Computed values

Q: What does r2SCAN ΔSCF on r2SCAN+rVV10 geometries give for an N atom (in C3H9AlN; bonded to 3 C and Al) of reacted AlH3(NMe3) (split into C3H9AlN (on Ir) and 3 × H (on Ir)) on uncovered (111) face of iridium (at a coverage of 0.98/nm²) (remark: not checked against measurements; other products may be lower)?
A: The initial-state part of the N 1s shift (relative to N bonded to 3 C and Al in gaseous AlH3(NMe3), after adding the adsorbate-free surface's work function) is 3.10 eV.

Task: estimate the r2SCAN ΔSCF on r2SCAN+rVV10 geometries result for an N atom (bonded to N and C, and to Si of the surface) of intact adsorbed benzotriazole on bare Si(100), with buckled dimers (p(2×2)) (coverage 0.85 per nm²) (remark: not checked against measurements).
Answer: initial-state part of the N 1s shift (relative to N bonded to N and C in gaseous benzotriazole) 3.25 eV

Q: What does r2SCAN ΔSCF on r2SCAN+rVV10 geometries give for an N atom (bonded to 2 C and Hf) of intact adsorbed Hf(NMe2)4 on uncovered (0001) face of ruthenium (at a coverage of 0.99/nm²) (remark: not checked against measurements)?
A: The initial-state N 1s binding-energy shift vs. N bound to 2 C and Hf in gas-phase TDMAH, after adding the adsorbate-free substrate's work function is 1.74 eV.

Task: estimate the r2SCAN ΔSCF on r2SCAN+rVV10 geometries result for an N atom (bonded to 3 C, and to Ti of the surface) of intact adsorbed NMe3 on bare TiN (100) substrate (at a coverage of 0.86/nm²) (remark: not checked against measurements).
Answer: initial-state part of the N 1s shift (relative to N bonded to 3 C in gaseous NMe3, after adding the adsorbate-free surface's work function) 1.57 eV

Task: estimate the PBEsol ΔSCF on HSE06 geometries result for an N atom (bonded to 3 Si at 1.70 to 1.73 Å; 6.1 Å from the defect's centre; 1.9 Å into the amorphous Si4O5N2 from the interface) at a Si vacancy (charge -1; spin moment 1 μB; 1.8 Å into the Si from the interface) in a stack of Si4O5N2 on Si(001) (remark: atoms' shifts narrowly missed their lab check; one small model of the interface).
Answer: initial-state (IS) core-level shift ΔEIS of N 1s, with the mean binding energy inside the defect-free amorphous Si4O5N2 taken as zero -0.66 eV and final-state contribution to the N 1s core-level shift relative to the mean line inside defect-free amorphous Si4O5N2 -0.28 eV